DFT results

MnS$_{2}$ in Pa$\bar{3}$, No. 205
functional: PBEsol
total magnetic moment per atom: 0.3 μ_B/atom

FeAg$_{2}$SiS$_{4}$ in Fmm2, No. 42
functional: vdW-DF-C09
total magnetic moment per atom: 0.0 μ_B/atom

In$_{2}$CoSc$_{3}$ in P4/mmm, No. 123
functional: PBEsol+SOC
total magnetic moment per atom: 0.1 μ_B/atom

RuMnP$_{4}$ in P2/m, No. 10
functional: PBEsol+SOC
total magnetic moment per atom: 0.2 μ_B/atom

GdNbO4 in I41/amd, on the lattice of GdVO4
functional: PBE0
total magnetic moment per atom: 1.2 μ_B/atom

PdFe$_{3}$C in Pm$\bar{3}$m, No. 221
functional: AM05+SOC
total magnetic moment per atom: 1.5 μ_B/atom

Ni$_{3}$CoFe in Cm, No. 8
functional: PBEsol
total magnetic moment per atom: 1.2 μ_B/atom

GdScO2 in R-3m, at 4 GPa
functional: SCAN+rVV10
total magnetic moment per atom: 1.8 μ_B/atom

SnNiO$_{3}$ in R$\bar{3}$, No. 148
functional: HSE06
total magnetic moment per atom: 0.4 μ_B/atom

GaFe$_{3}$ in Immm, No. 71, +2% uniaxial strain along [010]
functional: SCAN
total magnetic moment per atom: 1.9 μ_B/atom

L12 VNi3 in Pm-3m
functional: r2SCAN+rVV10
total magnetic moment per atom: 0.3 μ_B/atom

V$_{2}$CO in P4/mmm, No. 123
functional: PBEsol
remark: not the ground state
total magnetic moment per atom: 0.1 μ_B/atom

V$_{2}$HfS$_{2}$Se$_{3}$Te in Cm, No. 8
functional: rVV10
total magnetic moment per atom: 0.2 μ_B/atom

NiMgO$_{2}$ in I4$_{1}$/amd, No. 141, +1% biaxial strain in the (001) plane
functional: r2SCAN
remark: not the ground state
total magnetic moment per atom: 0.5 μ_B/atom

CoAu2CuSn2 in Immm, -0.75% uniaxial strain along [100]
functional: PBEsol
remark: not the ground state
total magnetic moment per atom: 0.1 μ_B/atom

AlRuBiLaO$_{6}$ in R3, No. 146, at 3 GPa
functional: r2SCAN
total magnetic moment per atom: 0.1 μ_B/atom

CoVSi in P$\bar{6}$2m, No. 189
functional: HSE06
total magnetic moment per atom: 0.9 μ_B/atom

NiPtCo$_{2}$Cu$_{2}$ in P4/mmm, No. 123
functional: SOGGA11
total magnetic moment per atom: 0.7 μ_B/atom

CuCo$_{2}$Hf in P4/mmm, No. 123
functional: optPBE-vdW
total magnetic moment per atom: 0.2 μ_B/atom

Ga$_{2}$Mn in P4/mmm, No. 123
functional: v2-sregTM
total magnetic moment per atom: 0.6 μ_B/atom

CuKCs$_{2}$F$_{6}$ double perovskite, -1.6% biaxial strain in the (111) plane
functional: PBEsol
total magnetic moment per atom: 0.2 μ_B/atom

VSnS$_{3}$Se in P3m1, No. 156
functional: PBEsol+SOC
total magnetic moment per atom: 0.1 μ_B/atom

Mo$_{2}$CaO$_{4}$ in I4$_{1}$/amd, No. 141, +3.6% uniaxial strain along [100]
functional: LDA
total magnetic moment per atom: 0.0 μ_B/atom

L10 MnIr in P4/mmm, No. 123, +1.5% uniaxial strain along [001]
functional: HSE06
total magnetic moment per atom: 0.0 μ_B/atom